Simulation summary

We ran HSE12s on MgAu2SiS2Se2 [C2] (remark: doubtful: it relaxed to a cell whose proportions differ from the given one's by over 8%) and found that its effective mass of electrons is 0.55 m_e.